{"formula": "RuSi", "sg": "Pm-3m", "case": "W migration by the vacancy mechanism, on Si's site, paired with a vacancy of Si, rich limits set by the pure elements or spontaneous vacancies, ignoring other compounds", "xc": "optB86b-vdW on r2SCAN geometries", "remark": "the same calculation in r2SCAN missed its lab check; may not be converged with the cell's size; an upper bound; diffusion in real samples may be far faster", "activation energy of diffusion with equilibrium vacancies (Ru-rich) [eV]": 2.99, "activation energy of diffusion with equilibrium vacancies (Si-rich) [eV]": 3.59}
{"formula": "amorphous In-Ga oxide (In:Ga = 2:1)", "case": "O atom (bonded to 2 In and 1 Ga; 2.55 Å from the defect) at an O vacancy (charge 0; the missing O was bonded to 2 In and 2 Ga; nearest metals In at 1.7 Å, Ga at 1.7 Å, In at 2.1 Å, Ga at 2.9 Å and Ga at 3.6 Å)", "xc": "HSE06 on r2SCAN geometries", "remark": "such values missed their lab check; a learned potential made the glass; includes a lasting rearrangement of the glass", "quadrupole coupling C_Q of ¹⁷O [MHz]": 5.62}
{"formula": "a Ga dangling bond (backed by three N) near the interface of Si3N4 on the polar faces of Al0.25Ga0.75N", "case": "0.6 Å into the Al0.25Ga0.75N from interface 1, the metal face, (0001), of Al0.25Ga0.75N against Si3N4, total charge 0, reaction: Ga• + H2 → Ga-H + H", "xc": "LC-ωPBE", "remark": "one path at one site in one model; an end point may not be fully relaxed; not checked against measurements", "reaction energy from separated reactants to separated products [eV]": 0.89}
{"formula": "Al8SbAs7", "sg": "F-43m", "case": "O on As's site, an ordered alloy, on the 24g site with 4 Al neighbours at a mean 2.47 Å, with the pure elements as reservoirs", "xc": "rev-vdW-DF2 with HSE06 band edges", "remark": "not checked against measurements", "formation energy with Fermi level in mid gap [eV]": -1.90, "most stable charge with Fermi level in mid gap [e]": 1}
{"formula": "a single Na adatom on bare InAs(110)", "xc": "PBEsol", "remark": "the same calculation in r2SCAN+rVV10 missed its lab check on metal adatoms", "adsorption energy from the free atom (negative if bound) [eV]": -1.526}
{"formula": "gallium monoarsenide (GaAs)", "case": "vacancy–arsenic defect pair (V_Ga–As_Ga), total spin moment of 0 μB in the -1 charge state and 1 μB in the -2 charge state", "xc": "r2SCAN + one-dimensional multiphonon theory with HSE06 coupling", "remark": "such values missed their lab check badly, and real capture can be far faster", "direct multiphonon capture cross-section at 300 K (electron capture at charge -1) [cm²]": 6.5e-16}
{"formula": "reaction Al(Me-amd)(CH3)2* → Al(Me-amd)(CH3)* + CH3* on Al-terminated NiAl(100)", "case": "Me-amd: N,N'-dimethylacetamidinate", "xc": "RPBE//rev-vdW-DF2", "remark": "close to its periodic image, so may depend on the cell's size", "activation barrier from the adsorbed reactant [eV]": 0.54, "energy of the transition state relative to the gas-phase reactant [eV]": -0.50}
{"formula": "amorphous In-Ga-Zn oxide (In:Ga:Zn = 1:3:2)", "case": "metal with a share of the trapped electrons at an O vacancy (charge 0)", "xc": "r2SCAN", "remark": "such values missed their lab check, which had only other elements; a learned potential made the glass; some sites include a lasting rearrangement of the glass", "size of the quadrupole coupling C_Q of ¹¹⁵In (mean over 15 sites where that is In) [MHz]": 287, "size of the quadrupole coupling C_Q of ¹¹⁵In (lowest of 15 sites where that is In) [MHz]": 167, "size of the quadrupole coupling C_Q of ¹¹⁵In (highest of 15 sites where that is In) [MHz]": 412, "scatter (1σ) of the size of the quadrupole coupling C_Q of ¹¹⁵In (over 15 sites where that is In) [MHz]": 71, "size of the quadrupole coupling C_Q of ¹¹⁵In (mean over the 6 sites where it's bonded to 3 O) [MHz]": 319, "size of the quadrupole coupling C_Q of ¹¹⁵In (mean over the 7 sites where it's bonded to 4 O) [MHz]": 261}
{"formula": "ZrO2", "sg": "Pca21", "case": "polar orthorhombic structure, axes b < c < a, in tension along [010], other stresses relaxed", "xc": "r2SCAN", "volume change (at 1% tensile strain) [%]": 0.4, "volume change (at 2.5% tensile strain) [%]": 1.1, "volume change (at 5% tensile strain) [%]": 2.3, "volume change (at 7.5% tensile strain) [%]": 3.4, "volume change (at 10% tensile strain) [%]": 4.4, "volume change (at 12.5% tensile strain) [%]": 5.1}
{"formula": "ferroelectric orthorhombic hafnium(IV) oxide", "case": "nitrogen–nitrogen defect pair (N_O–N_O), most favourable atomic arrangement for each defect charge", "xc": "HSE06", "remark": "not checked against measurements", "relaxation volume (charge +1, Fermi level at the valence band top) [Å³]": 5.6, "relaxation volume (charge +1, Fermi level at the conduction band bottom) [Å³]": 7.0}
{"formula": "iridium monosilicide (IrSi)", "sg": "Pnma, #62", "case": "Rh impurity, chemical-potential range limited by precipitation of the pure elements or by vacancies forming spontaneously, without other compounds as competing phases", "xc": "PBEsol on r2SCAN geometries", "remark": "not checked against measurements", "equilibrium activation energy of diffusion as an interstitial, from its most stable site (Ir-rich) [eV]": 3.71, "equilibrium activation energy of diffusion as an interstitial, from its most stable site (Si-rich) [eV]": 5.16}
{"formula": "amorphous mixed oxide of indium, gallium and zinc in the atomic proportions 1:2:1", "case": "Zn atom (bonded to 4 O; 3.50 Å from the defect) at interstitial H (charge -1; as a hydroxyl; nearest metals Ga at 2.5 Å, In at 2.7 Å, In at 3.0 Å, Ga at 3.1 Å and Zn at 3.1 Å)", "xc": "HSE06 on r2SCAN geometries", "remark": "such values missed their lab check; a learned potential made the glass; it may ionize in a larger cell; metals trap two of the electrons, and in HSE06 such forms are almost never as stable as charge +1", "quadrupole coupling C_Q of ⁶⁷Zn [MHz]": 30.9}
{"formula": "(Y, V) co-doped rutile TiO2 with 1 Y and 1 V on Ti sites in 16 formula units", "case": "lowest-energy ordering found, stress-free lattice, symmetry P1, ideal rutile axes chosen so that a ≤ b, single domain, mechanically clamped response at 0 K", "xc": "LDA", "remark": "the same calculation in r2SCAN+rVV10 missed its lab check; the rutile cell can't hold a distortion that may lower it; the cell is polar, so this may be a frozen ferroelectric's response; undoped rutile TiO2 comes out much too soft", "lowest principal static permittivity": 142, "middle principal static permittivity": 198, "highest principal static permittivity": 279}
{"formula": "H at an interstitial site in amorphous In-Si oxide (In:Si = 5:1 at. ratio)", "case": "H sitting 1.74 Å from the In it is bonded to, first O neighbour of H at 2.79 Å, defect in the -1 charge state", "xc": "r2SCAN", "remark": "a learned potential made the glass; this method's wavenumbers just missed their lab check", "highest harmonic wavenumber of H [cm-1]": 1675, "Bader charge of H [e]": -0.36}
{"formula": "reaction of F⁻(aq) with the low-k SiOCH model cluster Si(OH)3-CH3 that breaks the Si–C bond", "case": "4 additional explicit water molecules, 1 M etchant, associative mechanism", "xc": "r2SCAN-D4/SMD//B3LYP-D4", "remark": "this method missed its lab check", "Gibbs energy barrier at 25 °C (largest rise from the reactants or any minimum reached first) [kJ/mol]": 144.1, "log10 of the Eyring rate per bond in s⁻¹ (25 °C, 1 mol/L of etchant)": -12.5}
{"formula": "bare hexagonal La2O3(0001)", "case": "reaction La(CH3COO)2* + CH3COOH(g) → La(CH3COO)3* + H* (on O) at a top La atom (originally bonded to 6 O), 1.20 nm² cell", "xc": "rev-vdW-DF2//r2SCAN+rVV10", "remark": "not checked against measurements; a state may be metastable", "reaction energy of the ligand's uptake [eV]": -2.01}
{"formula": "amorphous Ga-Zn mixed oxide with a molar Ga-to-Zn ratio of 5:1", "case": "Ga atom (neighbours O at 1.85, 1.85, 1.86 and 1.92 Å; nearest metal Ga at 2.81 Å; 1.89 Å from the defect) at an O vacancy (charge +2; the missing O was bonded to 3 Ga; nearest metals Ga at 1.9 Å, Ga at 2.6 Å, Ga at 2.8 Å, Ga at 3.0 Å and Ga at 3.0 Å)", "xc": "r2SCAN", "remark": "such values missed their lab check; a learned potential made the glass; includes a lasting rearrangement of the glass", "quadrupole coupling C_Q of ⁷¹Ga [MHz]": 23.0, "field-gradient asymmetry η": 0.70}
{"formula": "added K atom in a-Ru80P20", "case": "starting positions at the largest voids, after relaxation, mean over sites", "xc": "RPBE on r2SCAN geometries", "remark": "the same calculation in r2SCAN missed its lab check; a learned potential made the glass; a lower path may be missing; single hops understate the barrier to diffusion", "barrier of the easiest single hop [eV]": 1.80}
{"formula": "short-circuited ZrB2(0001)/Pca2_1-Hf0.5Zr0.5O2(001)/ZrB2(0001) heterostructure with each electrode terminated by its B plane", "case": "8 cation planes in the ordered alloy film, lattice mismatch taken up by straining the AlB2-type ZrB2, sharp-interface monodomain model, polarization relative to the cubic fluorite parent", "xc": "LDA on r2SCAN+rVV10 geometries", "remark": "not checked against measurements", "out-of-plane electric field in the film (negative if it opposes the polarization) [MV/cm]": 4.3}
{"formula": "reactant complex of the gas-phase protolysis Ta((CH3)3CN)(N(CH3)2)3 + H2O2 → Ta((CH3)3CN)(N(CH3)2)2(OOH) + HN(CH3)2", "case": "in the singlet electronic state", "xc": "PW6B95-D3(BJ)//ωB97X-D3(BJ)", "remark": "not checked against measurements", "enthalpy at 298 K relative to the separated reactants [kJ/mol]": -28.0}
{"formula": "reaction Hf(N(CH3)2)CpN* → HfCpN* + N(CH3)2* on Hf/N-terminated HfN(100)", "xc": "RPBE//rev-vdW-DF2", "remark": "this method puts whole depositions too far uphill", "reaction energy (each species adsorbed separately) [eV]": 0.56}
{"formula": "germanium (Ge)", "case": "vanadium interstitial defect, at the measured lattice, charge +1, spin 2, about Td symmetry, nucleus: Ge with 4 Ge at 2.43 to 2.45 Å, 5.01 Å from the atom with the most spin, mean of 4 alike", "xc": "r2SCAN on HSE06 geometries", "remark": "a mean over unlike nuclei or directions; the isotropic part lacks core polarization", "isotropic ⁷³Ge hyperfine coupling a [MHz]": -4.25, "axial ⁷³Ge hyperfine coupling b (A∥ = a + 2b) [MHz]": -0.02}
{"formula": "a free-standing (001) film of 6 cation layers cut from polar orthorhombic (Pca21) ZrO2", "case": "polar axis c, 1×2 cell, with 2 × (OH⁻ added on the positive face and H⁺ added on the negative face), doped with 1 La for Zr and 1 F for O per 53 Å² cell, dopants in the outermost cation layer at the polarization's positive face", "xc": "LDA on r2SCAN+rVV10 geometries", "remark": "not checked against measurements", "solution energy (taking up hexagonal La2O3 and HF and giving off monoclinic ZrO2 and H2O) [eV per La]": -2.230}
{"formula": "diamond cubic Si", "sg": "Fd-3m", "case": "Zn on Si's site next to interstitial C, net spin 1 μB at charge +1 and 0 μB at charge 0", "xc": "HSE06", "remark": "it has rearranged away from the named sites; the same atoms are lower as another defect", "mass-weighted displacement ΔQ between the charge states (+1/0) [amu^½ Å]": 4.59, "largest displacement of an atom between the charge states (+1/0) [Å]": 0.48}
{"formula": "clean (110) facet of rutile-structured TiO2", "case": "ligand transfer O* + MoF6 → O-MoF5* + F*, which hands F to a top Ti atom (originally bonded to 5 O), cell area 1.15 nm²", "xc": "RPBE//r2SCAN+rVV10", "remark": "not checked against measurements; its electronic state is in doubt; sensitive to the slab's thickness", "adsorption energy before reaction (negative if bound) [eV]": 0.34}
{"formula": "hydroxylated α-Al2O3(0001) (15.3 bridging OH nm⁻²)", "case": "reaction O-H* + Pt(MeCp)Me3 → O-Pt(MeCp)Me2* + CH4 (first ligand exchange), simulation cell of area 1.37 nm²", "xc": "transition-state theory on rev-vdW-DF2//r2SCAN+rVV10", "remark": "r2SCAN+rVV10 missed its lab check on barriers", "log10 of the rate constant of crossing the barrier in s⁻¹ (from the adsorbed state, 100 °C)": -14.7, "log10 of the rate constant of crossing the barrier in s⁻¹ (from the adsorbed state, 200 °C)": -9.0, "log10 of the rate constant of crossing the barrier in s⁻¹ (from the adsorbed state, 300 °C)": -5.3, "log10 of the rate constant of crossing the barrier in s⁻¹ (from the adsorbed state, 400 °C)": -2.7}
{"formula": "oxygen vacancy in amorphous In–Al–O (In:Al = 2:1)", "case": "averaged over 3 sites with 3 In neighbours around the O site, EF at the CBM, relative to ½O2", "xc": "HSE06", "remark": "a learned potential made the glass; not checked against measurements", "formation energy (charge +2) [eV]": 2.81}
{"formula": "Mg/Mo co-substituted wurtzite GaN with cation-site fractions of 12.5% Mg and 4.17% Mo", "case": "zero stress, single Ga40Mg6Mo2N48 SQS, lowest-energy unconstrained switching path found, 48 f.u. reversed", "xc": "HSE06 on r2SCAN+rVV10 geometries", "calculated band gap (at the transition state) [eV]": 1.83}
{"formula": "H at an interstitial site in amorphous In-Mg oxide (In:Mg = 5:1 at. ratio)", "case": "realization no. 1 of the 145-atom cell", "xc": "HSE06", "remark": "a learned potential made the glass; the activation energy is too high, to judge by measurements on In-Ga-Zn oxides", "long-range migration barrier from the deepest site (charge +1) [eV]": 1.32}
{"formula": "P substituting for W at the coincidence interface of tetragonal WSi2(110) with N-terminated TiN(111)", "case": "one solute atom per 0.71 nm², matched at 4:9 surface cells, rotated by 0.2°, TiN strained by 1.2% and 0.4%", "xc": "RPBE", "remark": "not checked against measurements; an idealized interface, with no sites tried inside the TiN; the solute relaxes over 1 Å off that site", "segregation energy from a substitutional site in bulk WSi2 (negative if bound) (most stable site) [eV]": -4.00}
{"formula": "aqueous cleavage of the Ge-O bond of Ge(GeH3)2(OH)-OGeH3 (a cluster model of germanium's native oxide) by HF with H3O⁺", "case": "1 M pre-complexed etchant, +3 explicit H2O, direct reaction, no adduct formed", "xc": "LC-ωPBE-D3(BJ)/SMD//B3LYP-D4", "remark": "this method missed its lab check", "Gibbs energy of the reactant complex relative to the separated reactants (25 °C) [kJ/mol]": 6.1, "Gibbs energy of the transition state relative to the separated reactants (Ge-F forms, Ge-O breaks and 3 H transfers, 25 °C) [kJ/mol]": 20.1, "Gibbs energy of the product complex relative to the separated reactants (25 °C) [kJ/mol]": -6.3}
{"formula": "gas-phase proton-transfer reaction SiHCl2N(CH3)2 + HCl → SiCl3N(CH3)2 + H2", "xc": "PBE0-D3(BJ)//ωB97X-D3(BJ)", "remark": "the same calculation in ωB97M-V missed its lab check on activation energies", "activation enthalpy at 298 K (from separated reactants, singlet path) [kJ/mol]": 134.2}